DFT results

PBEsol ΔSCF on r2SCAN+rVV10 geometries run on fluorinated wurtzite ZnO(10-10) (F coverage 11.9 nm⁻²), surface Zn atom (bonded to O and 2 F, and to O of the adsorbate; 0.9 Å below the adsorbate-free surface's top heavy atom; one of 2 alike) beside reacted acetylacetone (enol) (split into C5H7O2 (on Zn) and H (on O)), coverage 0.75 per nm² (remark: its lab check passed, but had no case like this; the surface is metastable, as it has a lower form; other products may be lower) finished: Zn 2p3/2 binding energy shift relative to the substrate peak = -0.05 eV